Relaxed structures from a DFT study of these cases:
- an O vacancy with added NH near the interface of amorphous Al2O3 on ZnO(11-20)
- an O vacancy near the interface of amorphous Al2O3 on ZnO(11-20)

They can include metastable forms and reference structures, such as a clean host or a free molecule. Learned potentials proposed many of the starting structures, and made any amorphous part.

A periodic cell (Al50HNO138Zn64, charge +2), relaxed in r2SCAN:
254
Lattice="11.2082 0 0 0 10.4233 0 0 0 24.4161" pbc="T T T"
Zn 7.518 2.686 0.269
O 3.925 7.154 0.534
O 9.675 1.718 0.618
Zn 3.821 5.153 0.639
O 7.565 10.044 0.599
Zn 9.556 10.188 0.604
O 7.546 4.602 0.697
Zn 1.864 2.608 0.821
O 1.868 4.608 0.788
Zn 1.979 7.907 0.788
Zn 7.639 7.933 0.847
O 1.987 9.809 0.792
Zn 3.735 0.055 0.944
O 3.777 2.061 0.865
O 9.468 7.261 0.869
Zn 9.301 5.233 0.962
O 6.726 2.083 2.195
Zn 6.64 5.205 2.248
Zn 6.732 0.129 2.301
Zn 10.351 2.52 2.266
O 4.735 4.645 2.3
Zn 4.826 7.802 2.262
O 4.883 9.791 2.339
O 10.393 9.759 2.348
Zn 1.037 10.397 2.348
O 1.04 1.959 2.419
Zn 4.885 2.681 2.401
O 10.415 4.515 2.388
O 6.68 7.199 2.374
Zn 10.485 7.808 2.448
Zn 1.039 5.225 2.492
O 1.129 7.176 2.452
Zn 7.621 2.631 3.847
O 9.478 1.966 3.942
O 7.596 4.6 3.916
O 3.921 7.21 3.926
O 7.624 9.795 3.896
Zn 9.488 10.414 3.946
O 3.92 1.971 3.965
Zn 2.044 2.574 3.988
O 2.041 4.552 4.021
Zn 3.885 5.235 3.959
Zn 9.466 5.174 3.999
O 9.493 7.153 4.025
Zn 2.059 7.844 4.028
Zn 7.631 7.812 3.966
O 2.048 9.81 3.977
Zn 3.92 10.411 3.952
Zn 6.724 -0.001 5.519
O 6.727 1.977 5.519
Zn 10.452 2.582 5.521
Zn 6.705 5.209 5.529
Zn 4.855 7.811 5.549
O 1.111 1.963 5.622
Zn 4.862 2.605 5.563
O 4.838 4.583 5.567
O 10.454 4.558 5.596
Zn 1.107 5.192 5.617
O 1.12 7.169 5.642
O 6.716 7.184 5.607
Zn 10.459 7.794 5.599
O 4.864 9.784 5.561
O 10.456 9.769 5.554
Zn 1.108 10.412 5.575
Zn 7.681 2.58 7.116
O 7.67 4.557 7.135
O 7.679 9.782 7.136
O 3.94 1.97 7.198
O 9.548 1.95 7.178
Zn 2.072 2.585 7.207
O 2.064 4.561 7.229
Zn 3.922 5.204 7.176
Zn 9.531 5.181 7.201
O 3.939 7.179 7.204
O 9.538 7.156 7.245
Zn 2.071 7.804 7.226
Zn 7.68 7.811 7.182
O 2.068 9.776 7.187
Zn 3.929 10.414 7.152
Zn 9.544 10.397 7.162
Zn 10.512 2.591 8.738
Zn 6.745 5.209 8.705
Zn 6.749 10.414 8.731
O 6.774 1.965 8.784
Zn 4.914 2.609 8.766
O 4.88 4.588 8.81
O 10.477 4.564 8.844
Zn 1.136 5.176 8.825
Zn 4.916 7.809 8.778
Zn 10.497 7.76 8.817
O 10.499 9.734 8.78
O 4.895 9.778 8.757
Zn 1.141 10.41 8.781
O 1.168 1.966 8.882
O 1.16 7.156 8.896
O 6.785 7.18 8.856
Zn 3.977 0.01 10.342
O 7.686 4.555 10.316
O 7.706 9.783 10.34
Zn 9.563 10.381 10.35
O 9.583 1.932 10.377
O 4.051 1.99 10.428
Zn 7.714 2.576 10.368
Zn 3.933 5.202 10.395
Zn 2.204 7.805 10.402
Zn 7.723 7.825 10.433
O 2.121 9.761 10.357
Zn 2.183 2.568 10.451
O 2.078 4.556 10.451
Zn 9.557 5.109 10.477
O 9.588 7.107 10.533
O 4.053 7.176 10.457
Zn 6.657 5.213 11.805
Zn 10.692 2.328 11.882
Zn 10.695 7.823 11.907
O 4.972 9.834 11.943
O 10.585 9.794 11.985
Zn 6.841 10.394 12.013
O 6.879 2.023 12.132
Zn 4.923 2.553 12.112
O 10.54 4.336 12.075
O 4.845 4.572 12.088
Zn 1.236 5.127 12.112
Zn 4.947 7.836 12.098
Zn 1.321 10.32 12.061
O 1.349 1.855 12.164
O 6.837 7.148 12.19
O 1.308 7.173 12.2
O 7.784 4.342 13.165
O 7.966 9.376 13.209
O 2.687 9.458 13.198
O 9.322 1.463 13.38
O 3.742 1.668 13.413
O 2.432 4.236 13.432
O 3.804 6.836 13.438
Al 4.169 10.379 13.519
Al 7.868 2.541 13.58
Al 4.004 5.066 13.627
Al 7.943 7.564 13.584
Al 2.33 7.806 13.571
Al 9.628 9.933 13.563
Al 2.177 2.454 13.786
Al 10.128 4.531 13.8
N 8.486 5.514 13.804
O 9.835 7.925 13.835
O 0.45 2.961 14.316
O 0.249 5.583 14.317
O 11.018 0.102 14.578
O 5.449 9.947 14.559
Al 10.418 1.803 14.824
O 4.911 4.163 14.846
H 8.14 5.412 14.764
O 6.9 1.886 14.892
Al 11.011 7.141 14.946
O 9.336 3.427 14.992
O 1.248 8.147 14.998
Al 1.326 4.423 15.318
Al 6.816 0.109 15.397
O 7.478 7.469 15.353
O 2.321 0.431 15.69
O 2.768 5.547 15.708
Al 0.962 9.823 15.736
O 8.619 9.934 15.684
O 2.434 3.01 15.771
Al 6.14 3.145 15.953
O 6.88 4.851 16.211
Al 3.782 4.105 16.264
Al 6.305 6.537 16.418
O 10.153 6.999 16.427
O 4.941 7.669 16.362
Al 8.784 8.126 16.366
O 10.131 1.737 16.581
O 0.137 4.499 16.69
Al 9.855 3.49 16.764
Al 3.133 1.452 16.886
O 4.615 2.596 16.872
Al 3.44 6.696 17.026
O 6.358 0.027 17.1
Al 9.472 0.167 17.21
O 11.073 9.69 17.22
O 7.24 2.744 17.362
O 4.537 5.296 17.482
O 1.685 6.786 17.702
Al 4.991 9.072 17.666
O 3.862 10.412 17.825
Al 7.372 4.579 17.928
Al 0.122 5.911 17.951
O 7.152 6.575 18.008
O 8.736 8.797 17.962
O 9.139 4.407 18.116
Al 6.996 1.252 18.259
O 2.139 1.582 18.461
O 3.84 7.822 18.453
O 8.661 0.793 18.649
O 2.776 4.125 18.934
Al 11.024 8.968 18.886
Al 7.518 8.032 18.984
Al 4.493 4.489 19.092
O 10.642 7.225 19.109
Al 2.786 0.09 19.214
Al 1.312 3.023 19.183
Al 2.297 7.601 19.164
O 6.082 9.063 19.185
O 6.245 4.152 19.255
O 0.332 4.678 19.268
O 1.574 9.196 19.305
O 10.851 2.337 19.387
Al 9.942 3.914 19.729
O 6.256 1.458 19.934
Al 9.666 1.244 20.152
O 10.343 9.913 20.218
O 8.624 2.765 20.324
O 2.123 6.579 20.5
Al 5.698 10.237 20.487
Al 6.955 3.117 20.558
O 8.117 7.646 20.564
Al 9.783 6.908 20.678
O 3.888 10.28 20.656
O 4.21 4.714 20.837
Al 2.378 4.775 20.766
O 1.727 3.052 20.937
O 9.497 5.18 20.927
O 6.882 4.37 21.83
O 11.026 7.61 21.769
O 6.639 9.625 21.853
O 1.37 0.14 22.031
O 10.136 1.15 21.999
Al 10.868 9.894 21.98
Al 5.3 5.062 22.168
O 5.451 6.82 22.179
Al 1.592 7.073 22.174
Al 7.096 7.745 22.175
Al 1.633 1.941 22.252
O 1.871 5.261 22.434
Al 3.124 10.088 22.356
Al 8.66 4.904 22.542
O 2.924 8.248 22.534
O 3.295 1.555 22.732
O 8.486 6.751 22.824
O 8.77 3.255 23.124
Al 10.116 2.243 23.406
Al 4.566 7.905 23.429
O 0.671 2.738 23.54
O 4.626 4.145 23.54
O 10.154 9.191 23.458
O 6.119 1.552 23.635
O 10.304 5.279 23.619
Al 10.212 7.336 23.584
O 4.509 9.787 23.578
Al 6.358 10.144 23.622
Al 4.548 2.369 23.693
Al 0.845 5.066 23.816
O 6.384 8.229 23.84
O 0.856 6.975 23.935

A periodic cell (Al50HNO138Zn64, charge +2), relaxed in r2SCAN:
254
Lattice="11.2082 0 0 0 10.4233 0 0 0 24.4161" pbc="T T T"
Zn 7.533 2.699 0.252
O 3.935 7.162 0.52
O 9.686 1.744 0.58
Zn 3.824 5.163 0.625
O 7.567 10.06 0.597
Zn 9.559 10.21 0.591
O 7.556 4.615 0.681
Zn 1.871 2.618 0.795
O 1.868 4.612 0.755
O 9.468 7.279 0.842
Zn 1.985 7.91 0.773
Zn 7.638 7.948 0.839
O 1.994 9.814 0.789
Zn 3.738 0.072 0.942
O 3.787 2.079 0.852
Zn 9.31 5.252 0.949
O 6.729 2.091 2.18
Zn 10.35 2.525 2.25
Zn 6.646 5.209 2.24
Zn 6.73 0.137 2.303
O 4.737 4.653 2.288
Zn 4.826 7.806 2.255
O 4.882 9.797 2.336
O 10.386 9.774 2.34
Zn 1.035 10.4 2.341
O 1.04 1.965 2.387
Zn 4.888 2.688 2.395
O 10.416 4.521 2.371
O 1.125 7.181 2.435
O 6.681 7.204 2.362
Zn 10.483 7.819 2.429
Zn 1.044 5.23 2.466
Zn 7.621 2.632 3.836
O 3.91 1.969 3.946
O 9.478 1.968 3.926
O 7.592 4.603 3.919
O 3.914 7.208 3.912
O 7.617 9.794 3.896
Zn 3.908 10.408 3.948
Zn 9.482 10.415 3.949
Zn 2.033 2.573 3.971
O 2.036 4.553 4.005
Zn 3.883 5.232 3.953
Zn 9.467 5.175 3.984
O 9.488 7.154 3.998
Zn 2.051 7.841 4.02
Zn 7.623 7.809 3.966
O 2.033 9.81 3.976
O 6.717 1.968 5.498
Zn 4.85 2.594 5.549
Zn 10.439 2.572 5.524
Zn 6.7 5.2 5.541
Zn 4.841 7.802 5.544
Zn 6.71 10.41 5.521
O 1.1 1.958 5.602
O 10.445 4.55 5.583
O 4.832 4.574 5.566
Zn 1.102 5.185 5.61
O 1.106 7.163 5.626
O 6.703 7.174 5.602
Zn 10.445 7.793 5.579
O 4.846 9.777 5.559
O 10.432 9.771 5.569
Zn 1.089 10.405 5.579
Zn 7.667 2.572 7.092
O 7.646 9.758 7.143
O 9.527 1.94 7.179
O 3.921 1.953 7.173
Zn 2.053 2.575 7.197
O 2.059 4.553 7.228
O 7.652 4.55 7.17
Zn 3.921 5.186 7.184
Zn 9.522 5.175 7.185
O 9.511 7.149 7.207
O 3.92 7.161 7.188
Zn 2.051 7.787 7.222
Zn 7.646 7.784 7.198
O 2.038 9.762 7.196
Zn 3.901 10.396 7.151
Zn 9.51 10.384 7.187
O 6.743 1.942 8.746
Zn 6.711 10.379 8.739
Zn 10.489 2.534 8.765
Zn 4.877 2.582 8.751
O 10.469 4.514 8.808
O 4.867 4.564 8.839
Zn 1.125 5.157 8.829
Zn 6.736 5.172 8.758
Zn 4.859 7.785 8.786
Zn 10.478 7.793 8.768
O 4.85 9.757 8.768
O 10.447 9.763 8.829
Zn 1.104 10.395 8.792
O 1.153 1.95 8.858
O 1.123 7.136 8.87
O 6.731 7.142 8.874
Zn 7.726 2.495 10.294
O 7.686 9.76 10.342
Zn 3.874 10.403 10.335
O 9.602 1.918 10.449
O 3.987 1.961 10.388
O 7.699 4.517 10.428
Zn 3.859 5.163 10.4
Zn 9.608 5.15 10.404
O 3.945 7.135 10.426
O 9.533 7.107 10.383
Zn 2.08 7.783 10.44
Zn 7.699 7.808 10.427
O 2.022 9.743 10.399
Zn 2.112 2.54 10.466
O 2.011 4.535 10.49
Zn 9.57 10.334 10.491
Zn 6.559 5.241 11.838
O 4.887 9.786 11.916
O 6.812 1.922 12.018
Zn 10.675 2.451 11.995
Zn 10.485 7.655 11.993
Zn 6.76 10.297 11.994
Zn 4.869 2.509 12.05
H 8.325 4.163 12.102
O 4.813 4.532 12.113
O 10.491 4.459 12.14
Zn 4.797 7.81 12.06
Zn 1.17 10.271 12.121
O 1.312 1.824 12.161
Zn 1.195 5.128 12.195
O 6.683 7.124 12.238
O 1.217 7.172 12.222
O 10.471 9.649 12.15
O 8.055 4.204 13.046
O 7.954 9.35 13.2
O 2.626 9.439 13.209
O 3.752 1.643 13.387
O 9.319 1.561 13.395
Al 7.772 2.434 13.429
O 3.724 6.814 13.425
N 9.342 6.84 13.441
O 2.431 4.198 13.453
Al 4.122 10.346 13.519
Al 7.673 7.665 13.643
Al 2.252 7.788 13.581
Al 3.969 5.061 13.656
Al 2.189 2.393 13.792
Al 9.846 4.953 13.8
Al 9.541 9.956 13.793
O 0.56 2.853 14.401
O 0.276 5.566 14.444
O 9.869 7.96 14.438
O 5.496 9.961 14.468
O 11.055 0.158 14.584
Al 10.404 1.88 14.834
O 6.801 1.979 14.793
O 4.949 4.272 14.896
O 9.487 3.749 15.091
O 1.33 8.146 15.119
Al 6.816 0.199 15.342
Al 1.337 4.336 15.322
Al 11.172 7.06 15.289
O 7.404 7.253 15.357
O 8.597 10.317 15.46
O 2.422 0.439 15.638
O 2.772 5.553 15.747
Al 1.017 9.883 15.711
O 2.546 2.999 15.779
Al 6.138 3.163 15.947
Al 3.796 4.16 16.319
O 4.909 7.7 16.319
O 6.897 4.777 16.373
Al 6.159 6.413 16.504
O 10.136 1.783 16.581
O 10.233 6.623 16.687
Al 8.639 7.4 16.667
Al 3.171 1.504 16.85
Al 10.043 3.541 16.777
O 4.664 2.677 16.936
O 0.396 4.376 16.89
Al 3.425 6.77 17.002
O 6.357 10.401 17.028
Al 9.457 0.106 17.066
O 11.132 9.705 17.177
O 7.257 2.561 17.319
O 4.638 5.426 17.477
Al 5.02 9.114 17.603
O 1.715 6.848 17.735
O 8.797 8.82 17.703
O 3.913 0.047 17.81
Al 7.481 4.214 17.927
O 7.324 6.821 17.864
O 9.219 4.354 18.14
Al 0.205 5.899 18.051
Al 7.009 1.116 18.266
O 2.158 1.606 18.408
O 3.896 7.885 18.449
O 8.689 0.694 18.618
O 2.825 4.168 18.802
Al 7.612 8.253 18.933
Al 11.094 9.011 18.851
Al 1.355 3.049 19.107
Al 4.544 4.505 19.053
O 10.677 7.281 19.144
Al 2.828 0.146 19.189
O 6.297 4.128 19.233
Al 2.369 7.675 19.181
O 6.134 9.19 19.157
O 1.626 9.255 19.296
O 10.892 2.371 19.377
O 0.417 4.729 19.427
Al 9.99 3.924 19.774
O 6.283 1.463 19.941
Al 9.699 1.239 20.087
O 10.389 9.926 20.191
O 8.642 2.76 20.277
O 2.176 6.638 20.496
O 8.145 7.754 20.51
Al 5.692 10.276 20.508
Al 6.977 3.101 20.577
Al 2.344 4.815 20.691
Al 9.78 6.956 20.684
O 3.895 10.313 20.657
O 4.208 4.745 20.777
O 1.834 3.04 20.855
O 9.473 5.216 20.905
O 6.872 4.383 21.813
O 11.039 7.632 21.775
O 6.642 9.65 21.853
O 1.378 0.174 22.027
O 10.136 1.165 21.96
Al 10.883 9.919 21.963
Al 5.285 5.085 22.126
O 5.456 6.846 22.149
Al 7.099 7.785 22.143
Al 1.661 1.979 22.203
Al 1.6 7.087 22.166
O 1.835 5.263 22.372
Al 3.123 10.111 22.359
Al 8.657 4.934 22.527
O 2.926 8.271 22.537
O 3.303 1.574 22.732
O 8.498 6.791 22.762
O 8.769 3.272 23.077
Al 10.118 2.261 23.361
Al 4.574 7.922 23.419
O 10.171 9.219 23.448
O 0.672 2.794 23.475
O 4.617 4.169 23.506
O 6.128 1.573 23.618
O 10.292 5.3 23.595
Al 10.232 7.361 23.567
O 4.516 9.806 23.576
Al 6.362 10.162 23.623
Al 4.558 2.393 23.681
Al 0.836 5.044 23.772
O 6.392 8.241 23.824
O 0.87 6.967 23.924

A periodic cell (Al50HNO138Zn64, charge +2), relaxed in r2SCAN:
254
Lattice="11.2082 0 0 0 10.4233 0 0 0 24.4161" pbc="T T T"
Zn 7.536 2.703 0.251
O 3.936 7.165 0.517
O 9.689 1.749 0.577
Zn 3.824 5.166 0.625
O 7.568 10.063 0.596
Zn 9.56 10.215 0.593
O 7.558 4.622 0.673
O 3.787 2.081 0.849
Zn 1.872 2.623 0.797
O 1.867 4.616 0.756
O 9.469 7.285 0.841
Zn 1.985 7.913 0.778
Zn 7.637 7.954 0.841
O 1.994 9.817 0.788
Zn 3.738 0.074 0.942
Zn 9.311 5.259 0.954
O 6.73 2.095 2.178
Zn 6.645 5.209 2.237
Zn 6.729 0.14 2.304
Zn 10.348 2.527 2.253
O 4.736 4.655 2.287
Zn 4.824 7.808 2.258
O 4.881 9.799 2.335
O 10.384 9.777 2.341
Zn 1.034 10.402 2.341
O 1.039 1.967 2.386
Zn 4.886 2.689 2.396
O 10.411 4.524 2.377
O 1.122 7.183 2.435
O 6.68 7.204 2.36
Zn 10.479 7.822 2.434
Zn 1.04 5.231 2.47
Zn 7.617 2.632 3.84
O 3.906 1.97 3.943
O 9.474 1.969 3.927
O 7.585 4.603 3.917
O 3.908 7.208 3.909
O 7.613 9.794 3.895
Zn 3.904 10.408 3.949
Zn 2.028 2.573 3.974
O 2.028 4.553 4.009
Zn 3.877 5.232 3.953
Zn 9.461 5.174 3.996
O 9.483 7.154 3.999
Zn 2.045 7.841 4.023
Zn 7.618 7.809 3.967
O 2.029 9.81 3.977
Zn 9.478 10.414 3.952
O 6.712 1.966 5.5
Zn 10.432 2.57 5.53
Zn 6.691 5.196 5.543
Zn 4.834 7.799 5.545
Zn 6.705 10.408 5.522
O 1.093 1.956 5.602
Zn 4.844 2.593 5.55
O 10.432 4.548 5.598
O 4.821 4.573 5.566
Zn 1.09 5.182 5.616
O 1.098 7.16 5.625
O 6.696 7.172 5.598
Zn 10.436 7.788 5.588
O 4.841 9.774 5.558
O 10.427 9.768 5.572
Zn 1.083 10.402 5.58
Zn 7.657 2.567 7.101
O 7.641 9.754 7.142
O 3.914 1.95 7.171
O 9.52 1.934 7.183
Zn 2.045 2.572 7.2
O 2.038 4.55 7.237
O 7.639 4.545 7.168
Zn 3.902 5.182 7.183
Zn 9.51 5.164 7.212
O 9.502 7.141 7.213
O 3.908 7.157 7.184
Zn 2.039 7.782 7.226
Zn 7.639 7.779 7.197
O 2.03 9.758 7.197
Zn 3.894 10.393 7.151
Zn 9.505 10.378 7.193
Zn 6.707 10.373 8.74
O 6.74 1.932 8.755
Zn 10.48 2.537 8.768
Zn 4.874 2.575 8.751
O 4.844 4.555 8.83
Zn 1.103 5.15 8.843
Zn 6.714 5.167 8.76
Zn 4.85 7.779 8.781
Zn 10.461 7.77 8.785
O 10.44 9.744 8.832
O 4.843 9.752 8.766
Zn 1.092 10.388 8.791
O 1.142 1.944 8.858
O 10.444 4.515 8.85
O 1.114 7.13 8.873
O 6.718 7.14 8.865
Zn 7.734 2.519 10.299
O 7.681 9.739 10.34
Zn 3.868 10.392 10.334
O 9.598 1.9 10.445
O 3.973 1.952 10.383
O 7.667 4.503 10.398
Zn 3.868 5.158 10.408
O 3.937 7.133 10.425
O 9.522 7.084 10.403
Zn 2.076 7.78 10.438
Zn 7.684 7.781 10.426
O 2.012 9.741 10.4
Zn 2.1 2.535 10.465
O 2.004 4.532 10.5
Zn 9.544 5.11 10.467
Zn 9.561 10.323 10.488
Zn 6.666 5.156 11.893
O 4.892 9.771 11.911
O 6.802 1.936 12.011
Zn 4.853 2.52 12.035
Zn 10.646 2.451 11.992
Zn 10.483 7.657 11.992
Zn 6.76 10.301 11.976
O 4.835 4.537 12.104
Zn 4.817 7.782 12.051
Zn 1.162 10.275 12.118
O 1.292 1.83 12.166
O 10.441 4.448 12.186
Zn 1.188 5.12 12.194
O 6.695 7.093 12.237
O 1.213 7.165 12.224
O 10.46 9.652 12.162
O 2.622 9.439 13.201
O 7.946 9.356 13.204
O 3.747 1.637 13.377
O 9.296 1.615 13.404
Al 7.728 2.449 13.425
O 7.781 4.294 13.384
O 3.725 6.807 13.427
O 2.436 4.198 13.454
N 9.36 6.851 13.465
Al 4.123 10.338 13.505
Al 3.983 5.051 13.635
Al 7.673 7.666 13.626
Al 2.257 7.786 13.575
Al 2.186 2.391 13.788
Al 9.908 4.983 13.829
Al 9.534 9.956 13.803
H 7.497 4.595 14.273
O 0.567 2.866 14.415
O 0.316 5.591 14.461
O 9.862 7.966 14.477
O 5.479 9.942 14.475
O 11.043 0.176 14.581
Al 10.399 1.902 14.831
O 6.785 1.952 14.801
O 4.946 4.259 14.895
O 9.527 3.794 15.117
O 1.34 8.165 15.118
Al 6.809 0.178 15.335
Al 1.354 4.339 15.336
Al 11.193 7.079 15.311
O 7.399 7.229 15.338
O 8.592 10.313 15.457
O 2.409 0.454 15.634
Al 1.009 9.897 15.704
O 2.554 3.001 15.785
O 2.778 5.554 15.768
Al 6.12 3.121 15.964
Al 3.8 4.162 16.324
O 6.916 4.761 16.31
O 4.917 7.702 16.322
Al 6.155 6.404 16.493
O 10.126 1.786 16.576
Al 8.647 7.393 16.642
O 10.242 6.616 16.693
Al 3.164 1.506 16.85
Al 10.07 3.541 16.799
O 0.422 4.373 16.912
O 4.658 2.675 16.954
Al 3.432 6.772 17.007
O 6.355 10.409 17.027
Al 9.452 0.102 17.059
O 11.125 9.702 17.174
O 7.257 2.572 17.325
O 4.667 5.427 17.468
Al 5.021 9.118 17.601
O 1.716 6.861 17.737
O 8.774 8.811 17.68
O 3.906 0.043 17.803
O 7.339 6.779 17.848
Al 7.489 4.241 17.904
O 9.226 4.362 18.14
Al 0.213 5.906 18.061
Al 7.017 1.12 18.264
O 2.162 1.612 18.41
O 3.905 7.88 18.451
O 8.695 0.691 18.613
O 2.836 4.182 18.788
Al 7.609 8.229 18.918
Al 11.105 9.016 18.854
Al 1.361 3.063 19.098
Al 4.554 4.511 19.051
O 10.677 7.29 19.146
O 6.138 9.179 19.149
Al 2.834 0.154 19.191
O 6.31 4.142 19.219
Al 2.376 7.682 19.184
O 1.634 9.262 19.295
O 10.896 2.382 19.361
O 0.425 4.739 19.439
Al 9.993 3.931 19.777
O 6.289 1.465 19.933
Al 9.708 1.245 20.08
O 10.396 9.933 20.188
O 8.649 2.761 20.274
O 2.181 6.644 20.497
O 8.142 7.747 20.499
Al 5.702 10.274 20.501
Al 6.985 3.109 20.566
Al 2.347 4.822 20.692
Al 9.78 6.961 20.689
O 3.904 10.316 20.653
O 1.841 3.046 20.847
O 4.213 4.747 20.774
O 9.477 5.22 20.907
O 6.875 4.386 21.805
O 11.043 7.64 21.774
O 6.647 9.651 21.849
O 1.385 0.18 22.02
O 10.147 1.174 21.953
Al 10.889 9.926 21.962
Al 5.289 5.087 22.125
O 5.458 6.848 22.146
Al 7.1 7.787 22.14
Al 1.667 1.986 22.198
Al 1.603 7.093 22.168
O 1.838 5.269 22.373
Al 3.13 10.117 22.357
Al 8.661 4.938 22.531
O 2.93 8.277 22.533
O 3.309 1.579 22.725
O 8.505 6.8 22.755
O 8.772 3.275 23.073
Al 10.122 2.266 23.358
Al 4.577 7.925 23.418
O 10.175 9.228 23.446
O 0.677 2.8 23.47
O 4.619 4.172 23.504
O 6.132 1.576 23.616
O 10.293 5.305 23.597
Al 10.235 7.369 23.568
O 4.52 9.81 23.574
Al 6.365 10.166 23.621
Al 4.562 2.396 23.679
Al 0.838 5.049 23.773
O 6.396 8.244 23.82
O 0.872 6.972 23.923
